Calculated properties

fcc Ru / LAK / density of electronic states g(E) within roughly 0.4 eV on either side of the Fermi level 1.129 states/eV per atom
AlSc3AsS3 (space group #71) / optB86b-vdW / density of electronic states g(E) within roughly 0.4 eV on either side of the Fermi level 0.451 states/eV per atom
SnTi2ZrS8 (space group #10), ε_biax = +1.5% in the (001) plane / GFN1-xTB (tight binding) (remark: doubtful: it relaxed to a cell whose proportions differ from the given one's by over 8%) / density of electronic states g(E) within roughly 0.4 eV on either side of the Fermi level 0.968 states/eV per atom / E_strain 3.155 meV per atom / average in-plane stress (σ_xx + σ_yy)/2 (tensile > 0) 1.733 GPa
InAl2Co5 (space group #139) / r2SCAN / density of electronic states g(E) within roughly 0.4 eV on either side of the Fermi level 0.470 states/eV per atom / spin polarization near the Fermi level -16.98 % / highest zone-center phonon frequency of the computed cell 349.3 cm^-1 / highest spin magnetic moment among all atomic sites 2.192 Bohr magnetons
CuMn3N (space group #115) / HSE12s / density of electronic states g(E) within roughly 0.4 eV on either side of the Fermi level 0.318 states/eV per atom / highest spin magnetic moment among all atomic sites 4.123 Bohr magnetons; vs experiment: CuMn3N (tetragonal, P4/mmm): ordered moment 1.12 μB (for Mn, Mn III site, approximate)
Ni6Zr2HfSc3 (space group #12), ε_biax = +1% in the (001) plane / r2SCAN+rVV10 / density of electronic states g(E) within roughly 0.4 eV on either side of the Fermi level 0.778 states/eV per atom / E_strain 1.642 meV per atom / average in-plane stress (σ_xx + σ_yy)/2 (tensile > 0) 1.650 GPa
Sc2TeSe3 (space group Cm) / HSE06 / density of electronic states g(E) within roughly 0.4 eV on either side of the Fermi level 0.197 states/eV per atom
Ag2Rh3IrCa4 (space group #8) / r2SCAN+SOC / density of electronic states g(E) within roughly 0.4 eV on either side of the Fermi level 0.623 states/eV per atom / ΔH_mix relative to Ca2Rh2Ag (Immm) and Ca2Ir2Ag (Immm) 7.701 meV per atom
TaVIr6Al4 (space group I4/mmm) / r2SCAN+D3(BJ)-ATM / density of electronic states g(E) within roughly 0.4 eV on either side of the Fermi level 0.348 states/eV per atom / ΔH_mix relative to TaIr3Al2 (P4/mmm) and VIr3Al2 (P4/mmm) -4.777 meV per atom
AgAu4 (space group #12) / HSE06 / density of electronic states g(E) within roughly 0.4 eV on either side of the Fermi level 0.219 states/eV per atom
ordered Zr2Sn0.25Ge0.75 (space group #107) / r2SCAN / density of electronic states g(E) within roughly 0.4 eV on either side of the Fermi level 0.706 states/eV per atom / highest zone-center phonon frequency of the computed cell 257.3 cm^-1 / ΔH_mix relative to Zr2Ge (P4/nmm) and Zr2Sn (P4/nmm) 18.00 meV per atom
Pt3Pd3La4Sr2 (space group #139) / optB88-vdW / density of electronic states g(E) within roughly 0.4 eV on either side of the Fermi level 0.580 states/eV per atom
CrRu2Pb (space group R-3m), on the lattice of CrRu2Sn / LDA / density of electronic states g(E) within roughly 0.4 eV on either side of the Fermi level 0.653 states/eV per atom / highest spin magnetic moment among all atomic sites 2.180 Bohr magnetons
W2TiMoSe8 (space group Pmm2) / rVV10 / density of electronic states g(E) within roughly 0.4 eV on either side of the Fermi level 0.375 states/eV per atom
BiCs2SbN2 (space group #8) / LDA / density of electronic states g(E) within roughly 0.4 eV on either side of the Fermi level 0.644 states/eV per atom
RhPd2Ni3Ca6 (space group #71) / HSE06 / density of electronic states g(E) within roughly 0.4 eV on either side of the Fermi level 0.371 states/eV per atom / highest zone-center phonon frequency of the computed cell 230.9 cm^-1 / ΔH_mix relative to Ca2NiPd (Fm-3m) and Ca2NiRh (Fm-3m) 4.242 meV per atom